Computed values

AlSi12C12NH in P-3m1, no. 164 / HSE06 hybrid DFT / calculated direct gap Eg^dir 2.37 eV
SrB4O7 (strontium tetraborate) in Pmn21, no. 31 / r2SCAN meta-GGA / calculated direct gap Eg^dir 8.38 eV